## amorphous indium gallium oxide with an atomic In:Ga ratio of 1:2, O atom (of a hydroxyl; neighbours In at 2.13 Å (which has 6 O), In at 2.19 Å (5 O), In at 2.30 Å (6 O); H at 1.000 Å; 1.0 Å from the defect) at interstitial H (charge +1; as a hydroxyl; nearest metals Ga at 2.5 Å, In at 2.6 Å, In at 2.6 Å, In at 2.9 Å and In at 2.9 Å)
HSE06 ΔSCF on r2SCAN geometries results
remark: a learned potential made the glass; includes a lasting rearrangement of the glass; without the cell's charged background, about 0.2 eV higher per unit of positive charge
O 1s core-level binding energy shift relative to the O average in the defect-free film: 1.12 eV

## single gas-phase pair of neutral C and Zr atoms, lowest electronic state found, head-on collision, by centre-of-mass energy
scalar-relativistic MP2 results
remark: not checked against measurements; less sure, as one determinant describes the pair poorly
distance of closest approach r0 at E = 100 eV: 0.813 Å

## amorphous indium gallium oxide (In:Ga = 2:1 in atomic ratio) with interstitial oxygen, at a site where it rests at charge 0 as a peroxide ion, with O bonded to In at 2.18 Å, In at 2.23 Å, In at 2.26 Å, and O bonded to In at 2.17 Å, In at 2.43 Å, In at 2.56 Å
DFT (r2SCAN) results
remark: a learned potential made the glass; not checked against measurements, and a related check on crystals missed; one site in one model
ε(0/2-) − Ev: 0.92 eV

## the reaction CuI* + Si(CH3)3* → Cu* + SiI(CH3)3* on Cu(111)
rev-vdW-DF2 results
remark: this method puts whole depositions too far uphill
ΔrE for separately adsorbed species: 0.69 eV

## c-CH2CH2CH2CH2CH2/Mo(111)
rev-vdW-DF2 results
maximum C-C bond length within the adsorbate: 1.55 Å

## gas-phase dissociative electron attachment e⁻ + EtCpH → C7H9 (SMILES C[CH]C1=CC=CC1) + H⁻, parent molecule: 1-ethylcyclopentadiene
B2GP-PLYP-D3(BJ)//ωB97X-D3(BJ) results
remark: not checked against measurements; spin-contaminated
0 K thermochemical threshold energy: 2.84 eV

## elementary step AlCl3* + * → AlCl2* + Cl* on Rh(111)
rev-vdW-DF2 results
dTS(Al-Cl), breaking bond: 2.50 Å
TS imaginary mode frequency with a frozen slab (absolute value): 69 cm^-1
q_Bader(ads) at the TS: 0.22 e
ZPE correction to Ea,fwd: -0.01 eV

## amorphous In-Ga oxide (In:Ga = 1:5), O atom (bonded to 4 Ga; 3.83 Å from the defect) at an O vacancy (charge 0; the missing O was bonded to 2 In and 2 Ga; nearest metals In at 2.0 Å, In at 2.0 Å, Ga at 2.1 Å, Ga at 2.5 Å and Ga at 3.1 Å)
DFT (r2SCAN) results
remark: not checked against measurements; a learned potential made the glass; with the core hole its sign may differ
O 1s BE shift (initial state only) vs. mean O BE of the defect-free film: 0.10 eV
initial-state chemical shift of the O 1s XPS binding energy from the same atom's defect-free value: 0.09 eV

## gas-phase dissociation SiHMeCl⁺ → SiHMe⁺ + Cl
ωB97M-V//ωB97X-D3(BJ) results
remark: not checked against measurements
dissociation energy at 0 K: 4.86 eV

## amorphous SiO2 with a surface OH density of 4.1 nm⁻², N atom (in C8H25N4Sn; bonded to 2 C and Sn; one of 2 alike) of reacted Sn(NMe2)4 (turned into C8H25N4Sn (with H from the slab, on O)), coverage 0.69 per nm²
r2SCAN ΔSCF on r2SCAN+rVV10 geometries results
remark: its lab check passed, but had no case like this; one small patch, and a learned potential made the glass; the surface is metastable, as it has a lower form; other products may be lower
N 1s binding energy (referenced to the vacuum level of the adsorbate-free surface, calibrated to one measured line): 403.22 eV

## diamond cubic Si [No. 227], substitutional Re (Re_Si), net spin 1 μB at charge 0 and 0 μB at charge -1
HISS results
remark: such values missed their lab check
Franck–Condon relaxation energy in charge state 0 after a vertical transition from charge state -1: 0.06 eV
Huang–Rhys factor in charge state 0, starting from the geometry of charge state -1: 1.6
effective phonon energy at charge 0, 0/-1 configuration coordinate: 38 meV
Franck–Condon relaxation energy in charge state -1 after a vertical transition from charge state 0: 0.06 eV
Huang–Rhys factor in charge state -1, starting from the geometry of charge state 0: 1.6
effective phonon energy at charge -1, 0/-1 configuration coordinate: 39 meV

## gas-phase dissociative ionization e⁻ + GaMe2(OH2) → GaMe2 + H2O⁺ + 2 e⁻
PBE0-D3(BJ)//ωB97X-D3(BJ) results
remark: not checked against measurements
0 K thermochemical threshold energy: 12.69 eV

## splitting of chemisorbed WO2Cl into adsorbed WO2 and a chlorine adatom on Si-terminated WSi2(112) with the tetragonal structure
rev-vdW-DF2 results
remark: the saddle has no imaginary mode on a rigid slab; the surface itself rearranges
dTS(W-Cl), breaking bond: 2.66 Å
q_Bader(ads) at the TS: -1.93 e
ZPE correction to Ea,fwd: -0.01 eV

## bare TiN(100), reaction OctSH → C8H17S* + H* (by S-H scission, on the surface's metal atoms; OctSH = 1-octanethiol), 1.78 nm² cell, gas at 10 Pa
transition-state theory on rev-vdW-DF2//r2SCAN+rVV10 results
remark: this method missed its lab check on sticking probabilities; a structure isn't fully relaxed; assumes that the H is carried off; crowded by its periodic images
log10 of the site-normalized net reaction rate in s⁻¹ at 150 °C, with competing channels neglected: 4.3
log10 of the site-normalized net reaction rate in s⁻¹ at 250 °C, with competing channels neglected: 3.9
log10 of the site-normalized net reaction rate in s⁻¹ at 350 °C, with competing channels neglected: 3.2
log10 of the site-normalized net reaction rate in s⁻¹ at 450 °C, with competing channels neglected: 2.5

## InGaZnO4:Sb (R3m, 11.1% substitution on the In site, [Sb] = 1.4×10²¹ cm⁻³), crystal with Ga and Zn in separate layers, periodic array of neutral dopants, at the undoped r2SCAN lattice, no spin-orbit coupling
TASK on r2SCAN geometries results
remark: not checked against measurements
mean energy of the Sb p level in the conduction band (above the valence band edge): 5.98 eV
bottom of the Sb p level in the conduction band (above the valence band edge): 5.72 eV
top of the Sb p level in the conduction band (above the valence band edge): 6.26 eV
filling of the Sb p level in the conduction band: 0.0 %
share on Sb of the Sb p level in the conduction band: 39 %

## Si-terminated fluorite CoSi2(100) under a thin melt-quenched Al2O3 layer, layer of 49 atoms per nm², mean of 2 samples, 113 Å² surface cell
r2SCAN + Boltzmann transport results
remark: this method missed its lab check on pure metals; a learned potential made the layer; the bare face reconstructs in this cell
degree of diffuse electron scattering, 1 - p (0 when purely specular): 0.675
resistivity increase due to surface scattering times film thickness, per surface, for thick films: 11.06 μΩ cm nm

## interfacial P at coincident Mo(110)/Ru(0001), one solute atom per 1.05 nm², matched at 15:16 surface cells, rotated by 24.7°, Ru strained by 3% and 0.9%
DFT (r2SCAN) results
remark: not checked against measurements; an idealized interface, with no sites tried inside the Ru
free-surface segregation energy of a solute from a substitutional site in bulk Mo to the Mo fracture surface (negative if bound): -2.47 eV

## reaction in which H2O2 oxidizes the Si-Si bond of the silicon model cluster Si(OH)3-SiH3 in water, 2 further explicit waters, etchant at 1 mol/L, multistep oxidation
ωB97M-V/SMD//B3LYP-D4 results
remark: this method missed its lab check; the change with temperature is unreliable
Gibbs energy of activation at 80 °C taken as the largest increase from the reactants or any preceding minimum: 105.2 kJ/mol
log₁₀(k_TST/s⁻¹) per bond (80 °C, [etchant] = 1 M): -2.7

## bare Mo(110) surface relative to amorphous SiO2 with 4.1 OH nm⁻², initial uptake of bis(ethylbenzene)molybdenum after the inhibitor aniline (100 Pa; a layer with a one-molecule gap in each cell wherever it stays), precursor at 10 Pa
transition-state theory on optB88-vdW//r2SCAN+rVV10 (no better than guessing on published processes) results
remark: r2SCAN+rVV10 missed its lab check on sticking probabilities; first steps on ideal surfaces, not a film's selectivity; one patch of a glass that a learned potential made; the limits are for a further step that takes 1 s or no time; the slab has a lower form; this approach missed its lab check on selectivity; uptake on Mo(110) may be too high; uptake on SiO2 is rough
lower limit of the common logarithm of the Mo(110)-to-SiO2 uptake-rate ratio at 150 °C: 0.0
lower limit of the common logarithm of the Mo(110)-to-SiO2 uptake-rate ratio at 250 °C: 2.0
lower limit of the common logarithm of the Mo(110)-to-SiO2 uptake-rate ratio at 350 °C: 2.6
upper limit of log10(R_Mo(110)/R_SiO2) for uptake at 150 °C: 3.2
upper limit of log10(R_Mo(110)/R_SiO2) for uptake at 250 °C: 6.3
upper limit of log10(R_Mo(110)/R_SiO2) for uptake at 350 °C: 8.4

## process SiH(OH)(CH3)(SiH3) + H2O2 → Si(OH)2(CH3)(SiH3) + H2O in the aqueous phase, undissociated molecules at 1 mol/L in pure water, no explicit solvent
ωB97M-V/SMD//B3LYP-D4 results
remark: checked against only a few measurements
reaction free energy at 25 °C: -441.6 kJ/mol
Eel(products) − Eel(reactants): -459.6 kJ/mol

## gaseous AsHF2, name: difluoroarsine
B2GP-PLYP-D3(BJ)//ωB97X-D3(BJ) results
remark: not checked against measurements
IE_ad: 10.86 eV
EA (adiabatic): 0.79 eV
vertical photodetachment energy of the anion: 2.92 eV

## wurtzite AlN with Hf on 18.8% of the cation sites and compensating vacancies on 6.25% of the cation sites, stress-free, one quasi-random Al36Hf9N48 cell
DFT (r2SCAN) results
static k value perpendicular to the c-axis at fixed strain: 8.97
εzz (static, z ∥ c) at constant strain: 15.74

## orthorhombic Au3Zn [No. 64], r2SCAN structure, axes c < b < a
r2SCAN with spin–orbit coupling + Boltzmann transport with a constant mean free path results
remark: not checked against measurements
transverse Lorentz-force magnetoresistance Δρ/ρ (mean over three axes, B × MFP = 100 T nm): 5.6 %
transverse Lorentz-force magnetoresistance Δρ/ρ (mean over three axes, B × MFP = 1000 T nm): 100 %
orbital magnetoresistance with field parallel to current (average of three axes, B times mean free path = 100 T nm): 2.7 %
orbital magnetoresistance with field parallel to current (average of three axes, B times mean free path = 1000 T nm): 38 %

## amorphous In-Ga-Zn oxide (In:Ga:Zn = 3:1:1), O atom (bonded to 2 In and 1 Ga; 3.11 Å from the defect) at interstitial H (charge -1; as H on metal; nearest metals In at 2.0 Å, In at 2.0 Å, In at 2.8 Å, In at 2.9 Å and In at 3.0 Å)
DFT (r2SCAN) results
remark: not checked against measurements; a learned potential made the glass; usually not the lowest form at this charge; includes a lasting rearrangement of the glass; without the cell's charged background, about 0.2 eV higher per unit of positive charge; with the core hole its sign may differ
O 1s BE shift (initial state only) vs. mean O BE of the defect-free film: -0.58 eV
initial-state chemical shift of the O 1s XPS binding energy from the same atom's defect-free value: -0.13 eV

## freestanding Hf0.5Zr0.5O2 membrane with (001) faces and 6 cation layers, derived from the polar oIII polymorph (Pca2_1), polar axis c, Hf and Zr in alternate planes, with 1 × (O replaced by 2 Cl) on each face per 26 Å² cell, faces named by its polarization as cut
r2SCAN+rVV10 results
remark: not checked against measurements; the film left that phase as it relaxed, and what it became depends on the search
relative change in interlayer spacing from the bulk value for cation layers 1 and 2 (layer 1 at the positive face of the polarisation): -6.5 %
relative change in interlayer spacing from the bulk value for cation layers 2 and 3 (layer 1 at the positive face of the polarisation): 11.8 %
relative change in interlayer spacing from the bulk value for cation layers 3 and 4 (layer 1 at the positive face of the polarisation): -8.6 %
relative change in interlayer spacing from the bulk value for cation layers 4 and 5 (layer 1 at the positive face of the polarisation): 11.9 %
relative change in interlayer spacing from the bulk value for cation layers 5 and 6 (layer 1 at the positive face of the polarisation): -7.8 %

## initially bare rutile TiO2(110), after adsorbing 2.6 HF per nm², 1.15 nm² cell
rev-vdW-DF2//r2SCAN+rVV10 results
remark: a rebuilt layer, which a real surface needn't reach; sensitive to the slab's thickness
ΔV_vac relative to the unmodified surface, referenced to the bulk-like potential in the slab interior: 0.07 eV

## organosilicate glass (SiCOH) with one methyl group to three Si (modelled as Si30C10O55H30), reaction Si-CH3 + NH3 → Si-NH2 + CH4 of one molecule with one Si-CH3 bond, at one 1.83 Å bond picked as typical, with the attacked Si bonded to 3 O and 1 C, and the leaving C to 3 H and 1 Si at angles of 110°, 111° and 111° to the bond
rev-vdW-DF2 on r2SCAN+rVV10 geometries results
remark: not checked against measurements; the glass is a bond-switching model
E(pre-reaction complex) − E(empty glass) − E(free molecule): -0.37 eV

## CF3CHCF + H dissociation channel of the isolated CF3CH=CHF molecule, parent molecule: (E)-1,3,3,3-tetrafluoropropene
PBE0-D3(BJ)//ωB97X-D3(BJ) results
remark: not checked against measurements
0 K bond dissociation energy: 4.68 eV

## adsorbed N2O on hydroxylated bixbyite-type Y2O3(111), 3.1 bridging OH/nm², coverage 0.52 per nm², intact
r2SCAN+rVV10 results
shortest interfacial N-Y bond, adsorbate N to substrate Y: 2.91 Å
shortest interfacial O-Y bond, adsorbate O to substrate Y: 2.75 Å
largest adsorption-induced change in N-O bond length: 0.003 Å
largest-magnitude change in N-N bond length on adsorption (signed): -0.001 Å

## α-GeSe [Pnma], interstitial C
hybrid DFT (HSE06) results
remark: a lower state may be missing; not converged with the cell's size; a charge may not be stable; this method missed its lab check
ε(+/0) − Ev: 0.33 eV
Ec − ε(+/0): 1.03 eV

## a free-standing (110) film of 6 cation layers cut from polar orthorhombic (Pca21) ZrO2, polar axis c, bare
PBEsol on r2SCAN+rVV10 geometries results
remark: not checked against measurements
γ_surf (mean of both faces): 1.51 J/m²
energy with respect to the bulk monoclinic (P21/c) phase: 635.9 meV per cation
parent-crystal ΔE vs. bulk monoclinic (P21/c): 52.3 meV per cation
absolute vacuum-level difference between the two surfaces: 0.00 eV

## H-terminated Si(001)-(2×1), reaction Si3H8(g) + H* → SiH3* + Si2H6(g) (exchange with a surface group; the molecule's Si atom gives one of its own H atoms to the leaving group, and takes the surface's) at a surface Ge atom next to Si, 2.36 nm² cell
transition-state theory on r2SCAN+rVV10 results
remark: not checked against measurements
common logarithm of the rate constant in s⁻¹ for the adsorbed reactant to cross the barrier at 800 °C: 4.5
common logarithm of the rate constant in s⁻¹ for the adsorbed reactant to cross the barrier at 1000 °C: 5.8